Calculated properties

Q: What does r2SCAN meta-GGA give for a Lu$_{Zr}$ center in Zr$_{33.33}$O$_{66.67}$ glass (site-averaged, E$_F$ at the VBM, relative to hcp Lu and ω-Zr) (remark: the same calculation in HSE06 failed its lab check; a learned potential made the glass)?
A: The formation energy (charge 0) is 2.23 eV and the formation energy (charge -1) is 2.64 eV.